Calculated properties

Crystal; Symmetry; Case; Theory; Remark; Magnetic moment per atom [μB per atom]
Mn2Rh3Ge; Cmmm, no. 65; (010) surface plane, 12.8-Å-thick slab; HSE06 hybrid DFT; -; 1.61
Zr4GeC2As; -; slab model of the (11-20) surface, thickness ~8 Å, Ti replacing the outermost Zr atoms; HSE06 hybrid DFT; -; 0.09
La3FeAu; C2/m, no. 12; -; WC; -; 0.28
La2FeCoO6; R-3; (11-20) surface, 5.4 Å film; AM05; -; 0.64
CoTeO3; Pnma, no. 62; (100) surface plane, 12.0-Å-thick slab; DFT (PBEsol); not the ground state; 0.60
Hf2Co4Ga3; C2/m, no. 12; -; r2SCAN meta-GGA; -; 0.16
Rb2TiF5; Immm, no. 71; (010) surface plane, 9.5-Å-thick slab; r2SCAN+D3(BJ)-ATM; -; 0.12
MnNi3Zn2; P-3m1, no. 164; (10-10) surface plane, 10.4-Å-thick slab; DFT (PBEsol); -; 0.75